First-principles data

According to HSE06, Nb2C (P-3m1) (under biaxial strain of +2.25% in the (10-10) plane) has a N(E) within ~0.2 eV of EF of 0.207 states/eV per atom, an average electron speed at the Fermi level of 3.739 10⁵ m/s, an E(ε) − E(0) of 16.48 meV atom⁻¹ and an average in-plane stress (σxx + σyy)/2 (tensile > 0) of 9.265 GPa. According to r2SCAN, Au5In4Bi (P3m1) has a N(E) within ~0.2 eV of EF of 0.358 states/eV per atom. According to HSEsol, rock-salt VN (Fm-3m) (at 12 GPa) has a N(E) within ~0.2 eV of EF of 0.591 states/eV per atom and an average electron speed at the Fermi level of 6.343 10⁵ m/s. At the PBEsol level, Sc4ZrN5 (I4/m) (under biaxial strain of +0.5% in the (100) plane) shows a N(E) within ~0.2 eV of EF of 0.143 states/eV per atom, an E(ε) − E(0) of 0.895 meV atom⁻¹ and an average in-plane stress (σxx + σyy)/2 (tensile > 0) of 2.536 GPa. According to r2SCAN, Ag3AuZn (C2/c) has a N(E) within ~0.2 eV of EF of 0.281 states/eV per atom. According to LDA, NbRh4Al (F-43m) has a N(E) within ~0.2 eV of EF of 0.821 states/eV per atom. At the HSE06 level, Hf2CAs (P6_3/mmc) (+2% equibiaxial strain in (0001), other strain components zero) shows a N(E) within ~0.2 eV of EF of 0.363 states/eV per atom, an E(ε) − E(0) of 15.06 meV atom⁻¹ and an average in-plane stress (σxx + σyy)/2 (tensile > 0) of 7.250 GPa. According to LDA, Y4Hf3 (I4/mmm) has a N(E) within ~0.2 eV of EF of 1.449 states/eV per atom. According to LDA, MgHg2S3 (P-3m1) (using the MgHg2Se3 cell parameters) (remark: doubtful: the average over energy may be far from the value at the Fermi level itself, and can even change the other way) has a N(E) within ~0.2 eV of EF of 0.452 states/eV per atom. At the r2SCAN+rVV10 level, Ni2CoAl4 (P4/mmm) shows a N(E) within ~0.2 eV of EF of 0.307 states/eV per atom, a spin polarisation near the Fermi level of 6.87 % and a maximum local spin moment of 1.223 Bohr magnetons. At the PBEsol level, Ga3AlNSb3 (R3m) (using the Ga3AlNAs3 cell parameters) shows a N(E) within ~0.2 eV of EF of 0.228 states/eV per atom. At the r2SCAN+rVV10 level, epsilon-TiO (under biaxial strain of -0.75% in the (0001) plane) shows a N(E) within ~0.2 eV of EF of 0.104 states/eV per atom. At the EV93 level, IrCu5Al (R3m) (remark: doubtful) shows a N(E) within ~0.2 eV of EF of 0.448 states/eV per atom. At the LDA level, Zr3GeP (Cmcm) shows a N(E) within ~0.2 eV of EF of 0.654 states/eV per atom. At the WC level, Hf3VN (Pm-3m) shows a N(E) within ~0.2 eV of EF of 0.774 states/eV per atom. According to OFR2, V3Cr3Ge2 (R32) has a N(E) within ~0.2 eV of EF of 0.499 states/eV per atom. According to r2SCAN, CrMn2AuN (P4/mmm) has a N(E) within ~0.2 eV of EF of 0.499 states/eV per atom, a spin polarisation near the Fermi level of 39.64 % and a maximum local spin moment of 3.712 Bohr magnetons. At the HSE06 level, VNi5 (F-43m) shows a N(E) within ~0.2 eV of EF of 0.500 states/eV per atom. According to HSE06, LaGdNi4Ga2 (P-6m2) has a N(E) within ~0.2 eV of EF of 0.479 states/eV per atom, a spin polarisation near the Fermi level of -0.53 % and a maximum local spin moment of 7.077 Bohr magnetons. At the SCAN+rVV10 level, Ti6RuCu (I4/mmm) (remark: doubtful: the average over energy may be far from the value at the Fermi level itself, and can even change the other way) shows a N(E) within ~0.2 eV of EF of 0.964 states/eV per atom. According to r2SCAN+SOC, Mn2SnGe (I4mm) (+3% equibiaxial strain in (001), other strain components zero) has a N(E) within ~0.2 eV of EF of 0.789 states/eV per atom, an average electron speed at the Fermi level of 1.299 10⁵ m/s, an E(ε) − E(0) of 26.51 meV atom⁻¹ and an average in-plane stress (σxx + σyy)/2 (tensile > 0) of 8.739 GPa. According to PBEsol, SnGe2SeTe2 (P-3m1) has a N(E) within ~0.2 eV of EF of 0.029 states/eV per atom. At the r2SCAN level, AlNb2Mo (Immm) shows a N(E) within ~0.2 eV of EF of 0.771 states/eV per atom, an average electron speed at the Fermi level of 3.197 10⁵ m/s, a GH of 66.47 GPa, a VRH-averaged elastic modulus E of 177.3 GPa, a νH of 0.334 and an aggregate compressional wave velocity VP of 5.916 km/s. According to r2SCAN+SOC, In2TeS (P4/mmm) has a N(E) within ~0.2 eV of EF of 0.354 states/eV per atom and an average electron speed at the Fermi level of 9.156 10⁵ m/s.